DFT results

Within RPBE//rev-vdW-DF2, the dissociation of adsorbed RuI3 into adsorbed RuI2 and adsorbed I on the Ru/Si-terminated (110) surface of CsCl-type RuSi (remark: this method puts whole depositions too far uphill) is found to have a reaction energy (each species adsorbed separately) of -0.19 eV.

Within LAK on r2SCAN geometries, an O atom (bonded to 1 In, 1 Ga and 1 Zn; to 2 In, 1 Ga and 1 Zn without the defect; 1.85 Å from the defect) at interstitial H (charge +1; as a hydroxyl; nearest metals Zn at 2.4 Å, In at 2.5 Å, Zn at 2.8 Å, Zn at 2.9 Å and Ga at 3.2 Å) in low-density a-InGaZnO4 model with ρ = 4.75 g·cm⁻³ (remark: such values missed their lab check; a learned potential made the glass; includes a lasting rearrangement of the glass) is found to have a quadrupole coupling C_Q of ¹⁷O of 3.03 MHz.

Within ωB97X-D3(BJ), gaseous Htfac⁻ (doublet, anion of: trifluoroacetylacetone (enol)) is found to have a O-H bond length of 1.020 Å, a shortest C-H bond length of 1.091 Å and a longest C-H bond length of 1.105 Å.

Within r2SCAN+rVV10 on rescaled rev-vdW-DF2 geometries, N in place of one Nb atom 3.3 Å below the Si-terminated NbSi2(10-12) surface (N relaxes off the site) (remark: the same calculation in rev-vdW-DF2 missed its lab check on pure metals) is found to have a substitution energy (N taken from gaseous NH3 minus 3/2 H2, Nb returned to solid Nb) of 4.70 eV and a segregation energy (from the like site 4.1 Å deep, negative if this site is favored) of -0.69 eV.

Within transition-state theory with Eckart tunneling on r2SCAN-D4//ωB97X-D3(BJ), the gas-phase reaction Hf(CH3O)3Cp + SiH3OH → Hf(OSiH3)(CH3O)2Cp + CH3OH (second reactant: a molecular model of a lone silanol, in its smallest model; surface modeled: silica) (remark: not checked against measurements; overstated, as the saddle lies below the reactants) is found to have a log10 of the rate constant in cm³ molecule⁻¹ s⁻¹ (100 °C, high-pressure limit) of -11.9, a log10 of the rate constant in cm³ molecule⁻¹ s⁻¹ (200 °C, high-pressure limit) of -12.8, a log10 of the rate constant in cm³ molecule⁻¹ s⁻¹ (300 °C, high-pressure limit) of -13.3 and a log10 of the rate constant in cm³ molecule⁻¹ s⁻¹ (400 °C, high-pressure limit) of -13.6.

The reaction Hf(NMe2)4 → Hf(NMe2)3* + NMe2* (Hf(NMe2)4 = tetrakis(dimethylamido)hafnium) at a full inhibitor layer of butanal (bound by butanal → C4H7O* + ½ H2; 3.8 per nm²) on clean ruthenium (0001) surface (lateral cell area 1.57 nm², under 10 Pa of gas) was studied in transition-state theory on optB88-vdW//r2SCAN+rVV10 (remark: not checked against measurements; the inhibitors move aside, over an unknown barrier; the product can fall back, so it assumes a further step that takes 1 s; with estimated vibrations), where its log10 of the net rate per site in s⁻¹, ignoring competing reactions (150 °C) equals -30.1, its log10 of the net rate per site in s⁻¹, ignoring competing reactions (250 °C) equals -28.2 and its log10 of the net rate per site in s⁻¹, ignoring competing reactions (350 °C) equals -26.8.

Within RPBE//r2SCAN+rVV10, the reaction HCl(g) → HCl(surface, split or whole) on initially clean α-Al2O3(0001) surface after adsorption of 2.9 HCl molecules per nm² (A = 1.37 nm² per surface cell) (remark: not checked against measurements) is found to have a mean reaction energy (from zero up to this coverage) of -1.74 eV and a mean reaction energy (from 0.7 per nm² up to this coverage) of -1.71 eV.

A C atom (in C6H16HfN2; bonded to 3 H and C; one of 2 alike) of the adsorbed product of the step O-H* + O-Hf(NEtMe)3* → (O)2Hf(NEtMe)2* + HNEtMe (earlier: Hf(NEtMe)4 binds at O-H and loses NEtMe as HNEtMe) on silanol-terminated SiO2 (α-cristobalite, (101) face) with 4.9 single ≡Si–OH sites per nm² (θ = 0.61 nm⁻²) was studied in r2SCAN ΔSCF on r2SCAN+rVV10 geometries (remark: not checked against measurements; the product may have lower forms), where its core-level C 1s binding-energy shift (relative to C bonded to 3 H and C in gaseous Hf(NEtMe)4) equals 0.03 eV, its initial-state part of the C 1s shift (relative to C bonded to 3 H and C in gaseous Hf(NEtMe)4) equals 0.60 eV and its final-state (screening) part of the C 1s shift (relative to C bonded to 3 H and C in gaseous Hf(NEtMe)4) equals -0.57 eV.

An O atom (bonded to 2 In, 1 Ga and 1 Zn; 3.56 Å from the defect) at an O vacancy (charge 0; the missing O was bonded to 2 In and 1 Zn; nearest metals In at 1.3 Å, In at 2.2 Å, Zn at 2.8 Å, Ga at 3.2 Å and In at 3.5 Å) in amorphous In-Ga-Zn oxide (In:Ga:Zn = 3:1:1) was studied in LAK on r2SCAN geometries (remark: such values missed their lab check; a learned potential made the glass; includes a lasting rearrangement of the glass), where its quadrupole coupling C_Q of ¹⁷O equals -3.97 MHz.

Within scalar-relativistic r2SCAN, an isolated pair of neutral Ti and Ba atoms (lowest electronic state found, positive if the Ba end is positive) is found to have a dipole moment (1.3 Å apart) of -0.01 D, a dipole moment (1.4 Å apart) of 0.55 D, a dipole moment (1.5 Å apart) of 0.79 D, a dipole moment (1.6 Å apart) of 0.99 D, a dipole moment (1.8 Å apart) of 1.82 D and a dipole moment (2 Å apart) of 4.47 D.

The reaction O-H* + TaCl5 → O-TaCl4* + HCl (first ligand exchange) on hydroxylated m-HfO2(001) with 7.6 bridging OH groups per nm² (lateral cell area of 1.06 nm²) was studied in RPBE//r2SCAN+rVV10 (remark: r2SCAN+rVV10 missed its lab check on barriers; a lower path may exist), where its activation barrier (from the adsorbed state) equals 0.91 eV, its transition-state energy (relative to the separated reactants) equals 0.99 eV and its overall barrier (largest rise from any state to a later one, desorption included) equals 0.99 eV.

Within r2SCAN+rVV10, the reaction Si-O + H2 → Si-H + H-O of one molecule with one Si-O bond in porous organosilica glass (SiCOH) with Me/Si = 2/3 (simulation cell: Si27C18O45H54) (at one 1.62 Å bond picked for a low transition state, with the attacked Si bonded to 3 O and 1 C, and the leaving O to 2 Si at an angle of 136° to the bond, before the molecule comes) (remark: the glass is a bond-switching model) is found to have a Bader charge of the attacked Si of 3.15 e and a Bader charge of the leaving O of -1.64 e.

the reaction CNH2* → CNH* + H* on Si-terminated ZrSi2(021) (axes c < a < b) was studied in harmonic transition-state theory on rev-vdW-DF2 (remark: this method missed its lab check on barriers), where its log10 of the forward rate constant in s⁻¹ (200 °C) equals 6.5, its log10 of the forward rate constant in s⁻¹ (300 °C) equals 7.7, its log10 of the forward rate constant in s⁻¹ (400 °C) equals 8.6 and its log10 of the backward rate constant in s⁻¹ (300 °C, per site at unit coverages) equals 4.3.

Within rev-vdW-DF2, CHNH2(ads) → NH2(ads) + CH(ads) on Mo(110) (remark: this method missed its lab check) is found to have an activation barrier from the adsorbed reactant of 0.63 eV.

Os at an interstitial site in silicon (Si) (charge +1, spin 1/2, about D2d symmetry, nucleus: Os with 10 Si at 2.45 to 2.75 Å, part of the defect and with the most spin) was studied in PBEsol on HSE06 geometries (remark: transition-metal guests' couplings missed their lab check; sensitive to the k-mesh; much of the isotropic part may be the PAW potential's error; the PAW potential made test molecules' isotropic parts too large; the orbital term is left out, and may be large; the isotropic part lacks core polarization), where its isotropic ¹⁸⁹Os hyperfine coupling a equals -50.8 MHz.

Within r2SCAN+rVV10, anatase TiO2 with 1 Lu for Ti and 1 F for O in 8 formula units (lowest arrangement found, stress-free) (remark: this method missed its lab check; these methods wrongly put other TiO2 phases below rutile) is found to have an energy relative to the rutile phase of -3.2 meV per formula unit.

a-InGaZnO (In:Ga:Zn = 4:2:3) with one O atom replaced by N (O site, originally CN = 3 with r(O–In) = 2.05, 2.10, 2.11 Å) was studied in HSE06 (relaxed in HSE06) (remark: a learned potential made the glass; not checked against measurements, and a related check on crystals missed; the RPA puts such levels lower in energy; one site in one model), where its transition level below conduction band (+1/-1) equals 0.65 eV.

Within ωB97M-V//ωB97X-D3(BJ), gaseous AlCl2(NC4H8) (name: dichloro(pyrrolidino)aluminium) (remark: not checked against measurements) is found to have an adiabatic ionization energy of 8.08 eV, an adiabatic electron affinity of 0.60 eV and an anion vertical detachment energy of 1.72 eV.

the polar Pca2₁ phase of ZrO2 with 3.12 cat.% Ge (zero stress, one Zr31GeO64 special quasirandom structure (SQS)) was studied in r2SCAN+rVV10, where its density equals 6.016 g/cm³ and its effective polar phonon frequency equals 302 cm-1.

[Ru(C5HF6O2)(H2O)4]2+ in water (octahedral, doublet, ligand bound by 2 carbonyl O; ligand, in any protonation state: hexafluoroacetylacetonate) was studied in B3LYP-D4/C-PCM with no outer waters, where its highest harmonic wavenumber equals 3779 cm-1.

Within ωB97M-V//ωB97X-D3(BJ), the gas-phase dissociative ionization e⁻ + HfCp2Cl2 → HfCp2Cl⁺ + Cl + 2 e⁻ (remark: not checked against measurements) is found to have a thermochemical threshold energy at 0 K of 10.55 eV.

Within ωB97M-V//ωB97X-D3(BJ), the gas-phase dissociation Nb(NtBu)Cl2⁺ → Nb(NtBu)Cl⁺ + Cl (remark: not checked against measurements) is found to have a dissociation energy at 0 K of 4.12 eV.

the surface reaction MoO(NH)Cl2(ads) → Mo(NH)Cl2(ads) + O(ads) on the Mo/N-terminated (001) plane of β-Mo2N was studied in r2SCAN+rVV10//rev-vdW-DF2 (remark: this method puts whole depositions too far uphill), where its reaction energy (each species adsorbed separately) equals 1.02 eV.

hexagonal yttrium ruthenium boride (YRu3B2) (P6/mmm, No. 191) (geometry optimized at the r²SCAN level) was studied in r2SCAN, where its product ρλ of resistivity and mean free path (constant mean free path, along a) equals 13.0 ×10⁻¹⁶ Ω m², its product ρλ of resistivity and mean free path (constant mean free path, along c) equals 8.63 ×10⁻¹⁶ Ω m² and its product ρλ of resistivity and mean free path (constant mean free path, from the conductivity's mean over directions) equals 11.1 ×10⁻¹⁶ Ω m².

the Si–N bond-breaking reaction between H2SO4 and Si(NH2)2(OH)-NHSiH3 (silicon nitride in the cluster approximation) under aqueous conditions (3 more waters included explicitly, 1 mol dm⁻³ etchant with its components already associated, proceeds associatively) was studied in r2SCAN-D4/SMD//B3LYP-D4 (remark: this method missed its lab check; probably overstates the barrier, as another protonated group would leave first; ωB97M-V's Si-N barriers are far below those from measured etch rates), where its Gibbs energy barrier at 25 °C (largest rise from the reactants or any minimum reached first) equals 40.7 kJ/mol and its log10 of the Eyring rate per bond in s⁻¹ (25 °C, 1 mol/L of preassociated etchant) equals 5.7.

gaseous RuO(OH)⁺ (singlet, cation of: hydroxooxoruthenium) was studied in ωB97X-D3(BJ), where its shortest Ru-O distance (center to ligand) equals 1.569 Å, its longest Ru-O distance (center to ligand) equals 1.778 Å and its O-Ru-O angle equals 165 degrees.

Within r2SCAN on HSE06 geometries, the complex formed by P at the Si position and B at the Si position in beta-silicon nitride (charge -1, spin 1/2, about C1 symmetry, nucleus: N with 1 P at 1.71 Å and 2 Si at 1.74 to 1.75 Å, 1.71 Å from the atom with the most spin) (remark: this charge is never the stable one; in a test radical the isotropic part was over 25% off the all-electron value) is found to have an isotropic ¹⁴N hyperfine coupling a of 50.3 MHz and an axial ¹⁴N hyperfine coupling b (A∥ = a + 2b) of 2.10 MHz.

Within ωB97M-V//ωB97X-D3(BJ), gaseous SiHMeCl (name: chlorohydrido(methyl)silicon) is found to have a Si 3p share of the orbital emptied by vertical ionization of 58 %, a Si 3s share of the orbital emptied by vertical ionization of 14 %, a Cl 3p share of the orbital emptied by vertical ionization of 12 %, a H 1s share of the orbital emptied by vertical ionization of 8 %, a C 2p share of the orbital emptied by vertical ionization of 4 % and a root-mean-square radius of the orbital emptied by vertical ionization of 1.7 Å.

Within HSE06 on r2SCAN geometries, an O atom (bonded to 2 In and 1 Ga; 3.32 Å from the defect) at an O vacancy (charge +2; the missing O was bonded to 3 In and 1 Ga; nearest metals In at 2.1 Å, In at 2.5 Å, In at 2.5 Å, Ga at 2.8 Å and Ga at 3.7 Å) in amorphous oxide with a metal composition of In:Ga:Zn = 3:2:1 (remark: such values missed their lab check; a learned potential made the glass) is found to have a quadrupole coupling C_Q of ¹⁷O of 5.70 MHz.

Within ωB97M-V//ωB97X-D3(BJ), the gas-phase reaction CH3C(O)OH + cyclo[OSiH2OSiH2] → CH3C(O)OSiH2OSiH2OH (second reactant: a molecular model of a siloxane ring of two Si; surface modeled: silica) (remark: not checked against measurements) is found to have an activation enthalpy at 298 K (from separated reactants, singlet path) of -30.6 kJ/mol.

the gas-phase ligand exchange IrF6 + Al(CH3)3 → Ir(CH3)F5 + Al(CH3)2F was studied in ωB97X-D3(BJ), where its reaction entropy at 298 K and 1 bar equals 48.1 J/(mol K) and its zero-point contribution to the reaction enthalpy equals 2.4 kJ/mol.

The complex formed by N at the C position and F at the C position in 4H-silicon carbide (4H polytype, charge -1, spin 1/2, on the hexagonal site of C and the quasi-cubic site of C, about C1 symmetry, nucleus: F with 2 Si at 1.63 to 2.01 Å, part of the defect, 2.01 Å from the atom with the most spin) was studied in r2SCAN on HSE06 geometries, where its net spin on the atom (in its Voronoi cell) equals 0.033 electrons.